{"formula": "aqueous half-reaction [MoCl3(OH)(H2O)2] + e⁻ ⇌ [MoCl3(OH)(H2O)2]⁻", "xc": "ωB97M-V/SMD//B3LYP-D4 with 12 explicit outer waters", "remark": "the method's mean absolute error on like measurements is 0.19 V", "standard reduction potential vs SHE [V]": 0.33}
{"formula": "CH2C(C)CH + O → CH2C(C)C + OH reaction with all species adsorbed on Ru(0001)", "xc": "optB88-vdW//rev-vdW-DF2", "remark": "the same calculation in rev-vdW-DF2 missed its lab check", "activation barrier from the separately adsorbed reactants [eV]": 1.96}